First-principles data

the [RuOF4(OH)]⁻ anion in water (singlet with an octahedral ligand arrangement) was studied in B3LYP-D4/C-PCM with no outer waters, where its O-H bond length of the most positive H equals 0.978 Å, its zero-point energy equals 67.2 kJ/mol and its coordination number of Ru equals 6.